DFT results

PET-MAD-S 1.6 (machine-learned potential) gives ordered Mg0.25Zn0.75CN2 (space group #166) an elastic constant C44 of 19.44 GPa and a ν_VRH of 0.346. MACE-MPA-0 (machine-learned potential) gives Fe2Ga3 (space group #164) an elastic constant C44 of 46.08 GPa, a ν_VRH of 0.303, a longitudinal sound speed in the polycrystalline material of 4.871 km s⁻¹, a polycrystalline shear wave velocity of 2.589 km s⁻¹ and a Debye temperature (elastic) of 352.1 K. SevenNet-l3i5 (machine-learned potential) predicts that PdGe3P4 (space group #121) has an elastic constant C44 of 16.54 GPa, a ν_VRH of 0.408, a longitudinal sound speed in the polycrystalline material of 4.717 km s⁻¹, a polycrystalline shear wave velocity of 1.856 km s⁻¹ and a Debye temperature (elastic) of 227.8 K. r2SCAN predicts that ZrCrAl6 (space group #123) (remark: doubtful) has an elastic constant C44 of 96.84 GPa, an element-resolved orbital moment for the most magnetic element of -0.004 μ_B, a ν_VRH of 0.167, a longitudinal sound speed in the polycrystalline material of 7.582 km s⁻¹, a polycrystalline shear wave velocity of 4.793 km s⁻¹ and a Debye temperature (elastic) of 622.1 K. PET-MAD-S 1.6 (machine-learned potential) predicts that ordered Ti5Zn4In0.5Ga0.5 (space group #139) has an elastic constant C44 of 83.86 GPa, a ν_VRH of 0.305, a longitudinal sound speed in the polycrystalline material of 5.132 km s⁻¹, a polycrystalline shear wave velocity of 2.718 km s⁻¹ and a Debye temperature (elastic) of 361.6 K. MACE-MPA-0 (machine-learned potential) predicts that La3CuN3 (space group #123) has an elastic constant C44 of 39.53 GPa, a ν_VRH of 0.292, a longitudinal sound speed in the polycrystalline material of 4.927 km s⁻¹, a polycrystalline shear wave velocity of 2.671 km s⁻¹ and a Debye temperature (elastic) of 339.2 K. SevenNet-0 (machine-learned potential) predicts that Cs2RuCl2Br4 (space group #139) (remark: doubtful: it relaxed to a cell whose proportions differ from the given one's by over 8%) has an elastic constant C44 of 2.49 GPa, a ν_VRH of 0.384, a longitudinal sound speed in the polycrystalline material of 1.685 km s⁻¹, a polycrystalline shear wave velocity of 0.731 km s⁻¹ and a Debye temperature (elastic) of 74.51 K. PET-OMAD-S (machine-learned potential) predicts that NbSe (space group P63/mmc) (on the lattice of NbS) has an elastic constant C44 of 284.7 GPa, a ν_VRH of 0.318, a longitudinal sound speed in the polycrystalline material of 6.742 km s⁻¹, a polycrystalline shear wave velocity of 3.480 km s⁻¹ and a Debye temperature (elastic) of 468.9 K. MACE-MPA-0 (machine-learned potential) predicts that Ni4Ru5Cu (space group #123) has an elastic constant C44 of 147.8 GPa, a ν_VRH of 0.321, a longitudinal sound speed in the polycrystalline material of 5.984 km s⁻¹, a polycrystalline shear wave velocity of 3.071 km s⁻¹ and a Debye temperature (elastic) of 440.3 K. LDA gives HgCoS2 (space group #166) an elastic constant C44 of -1.40 GPa. PBEsol gives CsBaHgBi (space group #216) an elastic constant C44 of 14.35 GPa, a ν_VRH of 0.276, a longitudinal sound speed in the polycrystalline material of 2.255 km s⁻¹, a polycrystalline shear wave velocity of 1.255 km s⁻¹ and a Debye temperature (elastic) of 122.7 K. SevenNet-0 (machine-learned potential) predicts that TaW6Cu (space group #123) has an elastic constant C44 of 52.77 GPa, a ν_VRH of 0.428, a longitudinal sound speed in the polycrystalline material of 4.402 km s⁻¹, a polycrystalline shear wave velocity of 1.565 km s⁻¹ and a Debye temperature (elastic) of 210.4 K. r2SCAN predicts that Ta4Cr2C3 (space group #156) has an elastic constant C44 of 106.0 GPa, a ν_VRH of 0.273, a longitudinal sound speed in the polycrystalline material of 5.912 km s⁻¹, a polycrystalline shear wave velocity of 3.304 km s⁻¹ and a Debye temperature (elastic) of 472.1 K. PET-OMat-S (machine-learned potential) gives TiFePd2 (space group #139) an elastic constant C44 of 91.19 GPa, a ν_VRH of 0.264, a longitudinal sound speed in the polycrystalline material of 4.878 km s⁻¹, a polycrystalline shear wave velocity of 2.761 km s⁻¹ and a Debye temperature (elastic) of 375.7 K. MACE-MPA-0 (machine-learned potential) gives InAl4P4As (space group I-4) (on the lattice of GaAl4P4As) an elastic constant C44 of 57.15 GPa, a ν_VRH of 0.337, a longitudinal sound speed in the polycrystalline material of 6.948 km s⁻¹, a polycrystalline shear wave velocity of 3.444 km s⁻¹ and a Debye temperature (elastic) of 415.8 K. PET-OMAD-S (machine-learned potential) predicts that Hg4Mg3Se2Te5 (space group #160) has an elastic constant C44 of 8.67 GPa, a ν_VRH of 0.381, a longitudinal sound speed in the polycrystalline material of 2.942 km s⁻¹, a polycrystalline shear wave velocity of 1.291 km s⁻¹ and a Debye temperature (elastic) of 136.4 K. MACE-MPA-0 (machine-learned potential) predicts that ordered Hg0.75Zn0.25S0.5Se0.5 (space group #156) has an elastic constant C44 of 11.85 GPa, a ν_VRH of 0.366, a longitudinal sound speed in the polycrystalline material of 2.989 km s⁻¹, a polycrystalline shear wave velocity of 1.374 km s⁻¹ and a Debye temperature (elastic) of 153.4 K. PET-OMat-S (machine-learned potential) predicts that Mn2Co3 (space group R-3m) has an elastic constant C44 of 76.69 GPa, a ν_VRH of 0.233, a longitudinal sound speed in the polycrystalline material of 5.480 km s⁻¹, a polycrystalline shear wave velocity of 3.232 km s⁻¹ and a Debye temperature (elastic) of 468.1 K. PET-OMat-S (machine-learned potential) predicts that Co5Pd3 (space group #160) has an elastic constant C44 of 65.75 GPa, a ν_VRH of 0.306, a longitudinal sound speed in the polycrystalline material of 5.308 km s⁻¹, a polycrystalline shear wave velocity of 2.805 km s⁻¹ and a Debye temperature (elastic) of 399.7 K. PET-MAD-S 1.6 (machine-learned potential) predicts that Fr2NaLiSe2 (space group P-4m2) has an elastic constant C44 of 7.87 GPa, a ν_VRH of 0.321, a longitudinal sound speed in the polycrystalline material of 2.323 km s⁻¹, a polycrystalline shear wave velocity of 1.193 km s⁻¹ and a Debye temperature (elastic) of 124.4 K. PET-MAD-S 1.6 (machine-learned potential) predicts that Rb2Cd2SbBi (space group #99) has an elastic constant C44 of 9.77 GPa, a ν_VRH of 0.255, a longitudinal sound speed in the polycrystalline material of 2.495 km s⁻¹, a polycrystalline shear wave velocity of 1.430 km s⁻¹ and a Debye temperature (elastic) of 144.3 K. PET-OMat-S (machine-learned potential) gives Ga3PAs2 (space group #119) (on the lattice of In3PAs2) an elastic constant C44 of 31.15 GPa, a ν_VRH of -0.031, a longitudinal sound speed in the polycrystalline material of 3.834 km s⁻¹, a polycrystalline shear wave velocity of 2.752 km s⁻¹ and a Debye temperature (elastic) of 290.0 K. PET-OMat-S (machine-learned potential) predicts that Hf2Mn4Al3 (space group P-3m1) has an elastic constant C44 of 48.12 GPa, a ν_VRH of 0.314, a longitudinal sound speed in the polycrystalline material of 5.172 km s⁻¹, a polycrystalline shear wave velocity of 2.693 km s⁻¹ and a Debye temperature (elastic) of 370.1 K. PET-OMAD-S (machine-learned potential) gives ZrGaAl2 (space group I4/mmm) an elastic constant C44 of 75.95 GPa, a ν_VRH of 0.200, a longitudinal sound speed in the polycrystalline material of 6.202 km s⁻¹, a polycrystalline shear wave velocity of 3.796 km s⁻¹ and a Debye temperature (elastic) of 483.3 K. PET-OMat-S (machine-learned potential) predicts that Y4ScP5 (space group #87) has an elastic constant C44 of 43.42 GPa, a ν_VRH of 0.227, a longitudinal sound speed in the polycrystalline material of 6.169 km s⁻¹, a polycrystalline shear wave velocity of 3.664 km s⁻¹ and a Debye temperature (elastic) of 430.9 K. PET-MAD-S 1.6 (machine-learned potential) predicts that ordered Cd0.5Zn0.5S0.75Se0.25 (space group #156) has an elastic constant C44 of 18.74 GPa, a ν_VRH of 0.341, a longitudinal sound speed in the polycrystalline material of 4.388 km s⁻¹, a polycrystalline shear wave velocity of 2.153 km s⁻¹ and a Debye temperature (elastic) of 252.4 K. PET-OMat-S (machine-learned potential) predicts that MoFe2Ni5 (space group #139) has an elastic constant C44 of 125.8 GPa, a ν_VRH of 0.306, a longitudinal sound speed in the polycrystalline material of 5.765 km s⁻¹, a polycrystalline shear wave velocity of 3.049 km s⁻¹ and a Debye temperature (elastic) of 448.8 K. PET-OMat-S (machine-learned potential) gives LaFe2Ga (space group #194) (on the lattice of LaFe2Si) an elastic constant C44 of 12.59 GPa, a ν_VRH of 0.373, a longitudinal sound speed in the polycrystalline material of 4.686 km s⁻¹, a polycrystalline shear wave velocity of 2.111 km s⁻¹ and a Debye temperature (elastic) of 267.7 K. SevenNet-l3i5 (machine-learned potential) gives Sc2CoCrO6 (space group #148) an elastic constant C44 of 52.89 GPa, a ν_VRH of 0.288, a longitudinal sound speed in the polycrystalline material of 6.582 km s⁻¹, a polycrystalline shear wave velocity of 3.593 km s⁻¹ and a Debye temperature (elastic) of 542.7 K. SevenNet-l3i5 (machine-learned potential) gives Be2CuAlTe4 (space group #121) an elastic constant C44 of 32.45 GPa, a ν_VRH of 0.277, a longitudinal sound speed in the polycrystalline material of 3.971 km s⁻¹, a polycrystalline shear wave velocity of 2.205 km s⁻¹ and a Debye temperature (elastic) of 247.9 K. PBEsol gives SrMoF6 (space group Fm-3m) an elastic constant C44 of 5.39 GPa and a ν_VRH of 0.342. PET-OMat-S (machine-learned potential) predicts that Rh4Co5 (space group #139) has an elastic constant C44 of 137.8 GPa, a ν_VRH of 0.160, a longitudinal sound speed in the polycrystalline material of 4.732 km s⁻¹, a polycrystalline shear wave velocity of 3.012 km s⁻¹ and a Debye temperature (elastic) of 425.7 K.